Computed values

We ran r²SCAN on CeNiRh2B in P4mm and found that its formation enthalpy is -0.7 eV/atom.
When Er3Mn2Co7 in #166 is calculated with r²SCAN, the formation enthalpy is -0.2 eV/atom.
We ran r²SCAN on SrPd3Bi2 in #12 and found that its formation enthalpy is -0.6 eV/atom.
We ran r²SCAN+rVV10 on Lu3GeSe2 in #71 and found that its formation enthalpy is -1.7 eV/atom.
When Ta2NiS6 in C2/m is calculated with r²SCAN+rVV10, the formation enthalpy is -1.0 eV/atom.
When CaCo3(P2O7)2 in #14 is calculated with r²SCAN+U, the formation enthalpy is -2.4 eV/atom.
When Zn4Ti5GeO16 in #8 is calculated with r²SCANh, the formation enthalpy is -2.6 eV/atom.
We ran r²SCAN+rVV10 on Ag16ZnGa8Al7Te32 in I-4 and found that its formation enthalpy is -0.3 eV/atom.
We ran r²SCAN on CuBi2As in #123 and found that its formation enthalpy is 0.2 eV/atom.
We ran r²SCAN on SrRu3O9 in P21/m and found that its formation enthalpy is -1.4 eV/atom.
When Cu2MgSiSe3S in Cm is calculated with r²SCAN+rVV10, the formation enthalpy is -0.7 eV/atom.
We ran r²SCAN on Ca2Au6Sn in #164 and found that its formation enthalpy is -0.6 eV/atom.
When PbCl2 in Fm-3m is calculated with r²SCAN+rVV10, the formation enthalpy is -1.4 eV/atom. In experiments on PbCl2 (C23, Pnma), the formation enthalpy is -359.1 kJ/mol (298 K).
We ran r²SCAN+rVV10 on Pt2In3 in #164 and found that its formation enthalpy is -0.6 eV/atom.
When K7Al2Sb5 in #11 is calculated with r²SCAN+rVV10, the formation enthalpy is -0.6 eV/atom.
We ran r²SCAN on Sr2Zn2Al in #71 and found that its formation enthalpy is -0.3 eV/atom.